Calculated properties

Task: estimate the r²SCAN result for Ca2La3Sb3O14 (R-3m) (at 300 K).
Answer: 50% thermal conductivity accumulation frequency 71 cm-1 and 90% thermal conductivity accumulation frequency 257 cm-1

Q: What does r²SCAN + SOC give for n-type conduction in S₃Tl₂Zr (P2₁/m) (remark: The undoped crystal's own electrons and holes change the coefficient by 10 μV/K or more up to 10¹⁸ per cm³ at 900 K, and the second set's often at heavier doping and lower temperature too. Those values hang on the gap, and on giving electrons and holes the same relaxation time. r2SCAN usually makes a gap too narrow. HSE06 gives these bands a gap of 1.31 eV)?
A: The thermopower at 900 K for a doping level of 1e+18 cm⁻³ is -530 μV/K, the thermopower at 900 K for a doping level of 1e+19 cm⁻³ is -537 μV/K, the thermopower at 900 K for a doping level of 1e+20 cm⁻³ is -342 μV/K and the thermopower at 900 K for a doping level of 1e+21 cm⁻³ is -152 μV/K.

Task: estimate the r²SCAN result for MoTe2O7 (P21/c).
Answer: isochoric specific heat capacity (298 K) 0.405 J g⁻¹ K⁻¹

Task: estimate the HSE06 result for p-type carriers in Ba₂NbNdO₆ (Fm3̄m).
Answer: thermopower at 900 K for a doping level of 1e+18 cm⁻³ 881 μV/K, thermopower at 900 K for a doping level of 1e+19 cm⁻³ 682 μV/K, thermopower at 900 K for a doping level of 1e+20 cm⁻³ 484 μV/K and thermopower at 900 K for a doping level of 1e+21 cm⁻³ 288 μV/K